- In<sub>5</sub>CP<sub>3</sub>N (Cm): DFT (PBEsol) mean nearest-neighbour (NN) distance of nitrogen for a coordination number of 6 2.547 angstrom, mean nearest-neighbour (NN) distance of phosphorus for a coordination number of 6 2.716 angstrom
- Ca<sub>2</sub>ZrSnN<sub>4</sub> (P2/m): DFT (r2SCAN) mean nearest-neighbour (NN) distance of nitrogen for a coordination number of 6 2.374 angstrom
- Sc<sub>6</sub>O<sub>4</sub>N (C2): DFT (r2SCAN) mean nearest-neighbour (NN) distance of nitrogen for a coordination number of 6 2.191 angstrom, mean nearest-neighbour (NN) distance of oxygen for a coordination number of 6 2.234 angstrom
- Ta<sub>3</sub>Mo<sub>3</sub>C<sub>4</sub>N<sub>2</sub> (P2): DFT (r2SCAN) mean nearest-neighbour (NN) distance of nitrogen for a coordination number of 6 2.217 angstrom, mean nearest-neighbour (NN) distance of carbon for a coordination number of 6 2.218 angstrom